Simulation summary

Calculations on an O atom (bonded to 2 In and 1 Ga; to 2 In, 1 Ga and 1 Zn without the defect; 2.10 Å from the defect) at interstitial H (charge +1; as a hydroxyl; nearest metals Zn at 2.5 Å, Ga at 2.6 Å, In at 2.6 Å, Zn at 2.9 Å and In at 3.1 Å) in amorphous InGaZnO4 (cooled at 270 K/ps) with LAK on r2SCAN geometries (remark: such values missed their lab check; a learned potential made the glass) yield a C_Q(¹⁷O) of 3.62 MHz.

With HSE06 on r2SCAN geometries, we obtain for an O atom (bonded to 2 Ga and 1 Zn; 3.10 Å from the defect) at an O vacancy (charge +2; the missing O was bonded to 3 In and 1 Ga; nearest metals Ga at 2.1 Å, In at 2.3 Å, In at 2.4 Å, In at 2.8 Å and Zn at 2.9 Å) in amorphous indium gallium zinc oxide with an atomic ratio of In:Ga:Zn = 3:2:1 (remark: such values missed their lab check; a learned potential made the glass; includes a lasting rearrangement of the glass) a C_Q(¹⁷O) of -3.81 MHz.

With HSE06 on r2SCAN geometries, we obtain for an O atom (bonded to 3 In; 2.97 Å from the defect) at an O vacancy holding one H (charge +1; as H on metal; the missing O was bonded to 1 In, 2 Ga and 1 Zn; nearest metals Ga at 1.8 Å, Ga at 2.1 Å, In at 2.2 Å, Zn at 2.4 Å and Zn at 3.6 Å) in amorphous indium gallium zinc oxide with an atomic ratio of In:Ga:Zn = 1:2:1 (remark: such values missed their lab check; a learned potential made the glass) a C_Q(¹⁷O) of 6.10 MHz.

Calculations on an O atom (bonded to 3 Ga at 1.85 to 1.89 Å) in amorphous Ga-Zn oxide (Ga:Zn = 5:1) (defect-free, quenched sample 1) with r2SCAN with semicore states (remark: such values missed their lab check; a learned potential made the glass) yield a C_Q(¹⁷O) of 5.43 MHz.

With HSE06 on r2SCAN geometries, we obtain for an O atom (neighbours Ga at 1.85 Å (which has 4 O), In at 2.10 Å (5 O), In at 2.17 Å (5 O); 2.63 Å from the defect) at an O vacancy holding one H (charge +1; as H on metal; the missing O was bonded to 2 In and 2 Zn; nearest metals Zn at 1.8 Å, Zn at 2.0 Å, In at 2.3 Å, In at 2.6 Å and Ga at 3.4 Å) in amorphous indium gallium zinc oxide with an atomic ratio of In:Ga:Zn = 2:1:1 (remark: such values missed their lab check; a learned potential made the glass) a C_Q(¹⁷O) of 6.37 MHz and an EFG asymmetry parameter η of 0.46.

Calculations on an O atom (bonded to 1 In, 1 Ga and 1 Zn; 3.28 Å from the defect) at an O vacancy holding one H (charge +1; as H on metal; the missing O was bonded to 3 In and 1 Ga; nearest metals Ga at 1.8 Å, In at 2.4 Å, In at 2.5 Å, In at 2.5 Å and Ga at 3.6 Å) in amorphous indium gallium zinc oxide with an atomic ratio of In:Ga:Zn = 2:1:2 with r²SCAN (remark: such values missed their lab check; a learned potential made the glass) yield a C_Q(¹⁷O) of 4.38 MHz and an EFG asymmetry parameter η of 0.13.

With r²SCAN, we obtain for an O atom (bonded to 4 In at 2.05 to 2.34 Å) in amorphous In$_{2}$O$_{3}$ (defect-free quenched configuration #1) (remark: such values missed their lab check; a learned potential made the glass; the sign means little, as η is near 1) a C_Q(¹⁷O) of -3.20 MHz and an EFG asymmetry parameter η of 0.97.

With HSE06 on r2SCAN geometries, we obtain for an O atom (bonded to 1 In and 3 Zn; 3.72 Å from the defect) at an O vacancy holding one H (charge +1; as H on metal; the missing O was bonded to 1 In, 1 Ga and 1 Zn; nearest metals Ga at 1.9 Å, Zn at 2.3 Å, In at 2.6 Å, Zn at 3.0 Å and In at 3.5 Å) in amorphous indium gallium zinc oxide with an atomic ratio of In:Ga:Zn = 4:2:3 (remark: such values missed their lab check; a learned potential made the glass; the sign means little, as η is near 1) a C_Q(¹⁷O) of -2.08 MHz.